Computed values

hexagonal CsMgCl3 (P63/mmc), (11-20) surface, 11.2 Å film by GGA-PBEsol => VBM depth below vacuum 6.5 eV